formula; space group; functional; average DOS within approximately ±0.2 eV of the Fermi level [states/eV per atom]
W₂Mo; Cmmm, #65; GAM; 0.462